Calculated properties

1. interstitial H atom near the interface of In₀.₅Ga₀.₅P strained in-plane to GaAs(001), 4.2 Å into the GaAs from interface 1, bonded to 1 As + 1 Ga at charge +1, bonded to 1 Ga at charge -1, Fermi level at the VBM of GaAs, against H2 molecules: hybrid DFT (HSE06) (remark: one site in one model; not checked against measurements) ΔE_f, charge state +1 0.80 eV, ΔE_f, charge state 0 2.02 eV, ΔE_f, charge state -1 2.43 eV
2. SiHI₂ adsorbed on a silicon-terminated C54 TiSi₂(111) surface already carrying 1.7 C₆H₆ per square nanometer, in-plane cell area 1.82 nm²: optB88-vdW//rev-vdW-DF2 (remark: the same calculation in rev-vdW-DF2 missed its lab check on clean surfaces) formation energy relative to HI(g), SiH₄(g) and H₂(g) -2.83 eV
3. interstitial O in amorphous In-Ga-Zn-O with an In:Ga:Zn atomic ratio of 10:1:1, site whose q = 0 relaxed structure is a peroxide, In–O distances 2.17 and 2.21 Å to one O and 2.16 and 2.24 Å to its partner, n-type limit with E_F at the CBM, ½O₂ reservoir: DD-PBE0 (remark: a learned potential made the glass; not checked against measurements, and a related check on crystals missed; one site in one model; includes a lasting rearrangement of the glass) ΔE_f (charge 0) 0.49 eV
4. SiH₃SiH₂SiH₂* on iPr-amd-precovered Si-terminated CoSi₂(111) (1.3 iPr-amd per nm²), 1.49 nm² cell, iPr-amd: N,N'-diisopropylacetamidinate: r2SCAN+rVV10//rev-vdW-DF2 (remark: the same calculation in rev-vdW-DF2 missed its lab check on clean surfaces) reaction energy of formation from gaseous SiH₄ and gaseous H₂ -1.07 eV
5. H interstitial defect near the HfO₂–GaN(0001) interface, 2.4 Å into the GaN from interface 2, the N face, (000-1), of GaN against HfO2, bonded to 1 N at charge +1, bonded to 3 Ga at charge -1, Fermi level at the VBM of GaN, against H2 molecules: hybrid DFT (HSE06) (remark: one site in one model; not checked against measurements) ΔE_f, charge state 0 2.88 eV, ΔE_f, charge state -1 4.34 eV
6. C2H5 adsorbed on Ir(111) precovered with 7.8 Cl per nm², 1.03 nm² cell: optB88-vdW//rev-vdW-DF2 (remark: the same calculation in rev-vdW-DF2 missed its lab check on clean surfaces; the layer rearranges into a higher form than its reference, and a lower one may exist; the search may have missed a lower arrangement of the layer) reaction energy of formation from gaseous CH₄ and gaseous H₂ 1.51 eV, weakening of adsorption relative to the clean surface (positive if weaker) 0.76 eV
7. NH2 adsorbed on Al/Co-terminated CoAl(110) precovered with 6.6 AlCl per nm², 0.91 nm² cell: r2SCAN+rVV10//rev-vdW-DF2 (remark: the same calculation in rev-vdW-DF2 missed its lab check on clean surfaces; the slab's lower magnetic state isn't used) reaction energy of formation from gaseous NH₃ and gaseous H₂ -0.51 eV, weakening of adsorption relative to the clean surface (positive if weaker) 0.22 eV
8. O-vacancy defect near the interface of an amorphous HfO₂ film on amorphous Al₂O₃, with the Fermi level at the a-HfO₂ VBM and O₂ molecules as reference state, 3.0 Å into a-Al₂O₃ from interface 1, 3 aluminum neighbors: HISS (remark: one site in one model; a lower structure may be missing; not checked against measurements) ΔE_f, charge state +2 -3.36 eV
9. interstitial hydrogen near the interface between SiO₂ and Ge(001), 5.6 Å into the amorphous SiO2 from interface 2, bonded to 1 O at charge +1, bonded to 1 Si at charge -1, Fermi level at the VBM of Ge, against H2 molecules: hybrid DFT (HSE06) (remark: one site in one model; not checked against measurements) ΔE_f, charge state 0 2.54 eV, ΔE_f, charge state -1 2.53 eV
10. AlCl₄* on Al/Ru-terminated RuAl(110): rev-vdW-DF2 (remark: this method missed its lab check; some starts fell apart, so it may be short-lived) formation energy relative to Al(s), HCl(g) and H₂(g) -6.16 eV
11. CH₃O on Al-terminated NiAl(100): RPBE//rev-vdW-DF2 (remark: the same calculation in rev-vdW-DF2 missed its lab check) formation energy relative to CH₄(g), H₂O(g) and H₂(g) -0.16 eV
12. amorphous indium gallium oxide (In:Ga = 1:5 in atomic ratio) with interstitial oxygen, site whose q = 0 relaxed structure is a peroxide, Ga–O distances 2.00 and 2.09 Å to one O and 1.87 and 1.99 Å to its partner, n-type limit with E_F at the CBM, ½O₂ reservoir: HISS (remark: a learned potential made the glass; not checked against measurements, and a related check on crystals missed; one site in one model) ΔE_f (charge -2) -2.50 eV